Within r2SCAN+rVV10, Cd3Te2Se [No. 156] is found to have a net magnetic moment μ of 0.00 μB/atom.
Ti3WN4 [Pm-3m] was studied in DFT (r2SCAN), where its net magnetic moment μ equals 0.00 μB/atom.
Within DFT (r2SCAN), MnMo2B2 [No. 127] is found to have a net magnetic moment μ of 0.00 μB/atom.
C12TeF10 [P21] was studied in r2SCAN+D4, where its net magnetic moment μ equals 0.00 μB/atom.